Calculated properties

| Compound | System | Functional | Remark | Core-level O 1s binding energy (from the vacuum level of the adsorbate-free surface, calibrated to one measured line) [eV] | Core-level O 1s binding-energy shift (relative to the substrate's own line) [eV] |
|---|---|---|---|---|---|
| amorphous HfO2 with 6.7 OH per nm² | surface O atom (bonded to 2 Hf, and to S of the adsorbate; accepting an H bond from O; 2.1 Å below the adsorbate-free surface's top heavy atom) beside adsorbed atomic S, coverage 0.84 per nm² | PBEsol ΔSCF on r2SCAN+rVV10 geometries | its lab check passed, but had no case like this; one small patch, and a learned potential made the glass; a bond of the surface opens | 536.16 | 1.64 |